DFT results

Task: estimate the HSE06 on r2SCAN geometries result for a Ga atom (neighbours O at 1.83, 1.86 and 1.96 Å; H at 1.55 Å; nearest metal Ga at 3.06 Å; 1.55 Å from the defect) at an O vacancy holding one H (charge -1; as H on metal; the missing O was bonded to 2 Ga and 1 Zn; nearest metals Ga at 2.0 Å, Ga at 2.2 Å, In at 2.6 Å, Zn at 2.6 Å and Ga at 3.3 Å) in amorphous InGaZnO4 of low density (5.24 g/cm³) (remark: such values missed their lab check; a learned potential made the glass; it may ionize in a larger cell; metals trap two of the electrons, and in HSE06 such forms are almost never as stable as charge +1).
Answer: quadrupole coupling C_Q of ⁷¹Ga -26.2 MHz and field-gradient asymmetry η 0.76

Q: What does LAK on r2SCAN geometries give for a Ga atom (bonded to 4 O and 1 H; to 5 O without the defect; 1.93 Å from the defect) at an O vacancy holding one H (charge -1; as H on metal; the missing O was bonded to 3 Ga; nearest metals Ga at 1.3 Å, Ga at 1.6 Å, Ga at 2.6 Å, Ga at 3.5 Å and Ga at 3.5 Å) in amorphous Ga2O3 (remark: such values missed their lab check; a learned potential made the glass; metals trap two of the electrons, and in HSE06 such forms are almost never as stable as charge +1)?
A: The quadrupole coupling C_Q of ⁷¹Ga is -20.5 MHz.